Calculated properties

In$_{3}$Rh$_{2}$Ti$_{3}$ (space group #189), Rh$_\text{Ti}^{×}$, 24 atoms per supercell
functional: r²SCAN
density of states within about 0.4 eV of the Fermi level: 0.648 states/eV per atom

Ga$_{3}$Mg$_{2}$Ni (space group #63)
functional: PET-OMat-S (machine-learned potential)
lowest optical phonon at the zone centre (negative if imaginary): 33.40 cm⁻¹

MnPd$_{5}$ (space group #38), V$_\text{Pd}^{×}$ (site 1 of 3), 36 atoms per supercell
functional: r²SCAN
density of states within about 0.4 eV of the Fermi level: 1.073 states/eV per atom
net spin moment of the cell: 0.038 μB
largest spin moment on one atom: 4.172 μB

Ge$_{2}$NpRh$_{2}$(100) surface (space group #139), 6.1 Å slab
functional: DFT-LDA
density of states within about 0.2 eV of the Fermi level: 2.422 states/eV per atom
spin polarisation near the Fermi level: 77.37 %
largest spin moment on one atom: 3.876 μB

ordered In$_{0.25}$Al$_{0.75}$As (space group #156), V$_\text{As}^{×}$ (site 2 of 4), 32-atom simulation cell, with respect to the elemental phases
functional: GGA-PBEsol
formation energy: 3.29 eV

Ta4CdRh11 (space group Ama2), far pair
functional: r²SCAN
density of states within about 0.4 eV of the Fermi level: 0.547 states/eV per atom

La$_{9}$ScSn$_{2}$ (space group #123), Al$_\text{Sn}$, 1/4 substitution
functional: r²SCAN
substitution energy: 1.25 eV

C$_{4}$NbTaTi$_{2}$ (space group #99), Sc$_\text{Ti}$ (site 1 of 2), 1/8 substitution
functional: r²SCAN
substitution energy: 0.45 eV